DFT results

compound & case & theory & remark & energy of adsorption, negative when adsorption is favorable [eV] \\
\hline
HF on the (101) surface of α-cristobalite SiO$_2$ carrying 4.9 OCH$_3$ groups per nm² & molecular adsorption, coverage 0.61 nm⁻² & ωB97M-V//r2SCAN+rVV10 & not checked against measurements & -0.50 \\
acetic acid adsorbed on fluorinated monoclinic HfO2(-111), with 18.3 F per nm² & molecular adsorption, coverage 0.76 nm⁻² & rev-vdW-DF2//r2SCAN+rVV10 & not checked against measurements; the surface is metastable, as it has a lower form; a bond of the surface opens & -1.26 \\